First-principles data

| compound | system | theory | Bader charge of the As atom (in the top atomic layer (a site that bears an adatom)) [e] | Bader charge of the As atom (in the top atomic layer (a threefold site)) [e] | net atomic charge of As from Bader analysis, third layer [e] | Bader charge of the As atom in the fifth atomic layer [e] |
|---|---|---|---|---|---|---|
| clean AlN(000-1)-(2×2) with Al adatoms | neutral As atom on N's site, 1.00 nm² supercell | r²SCAN+rVV10 | -2.17 | -2.12 | -2.22 | -2.29 |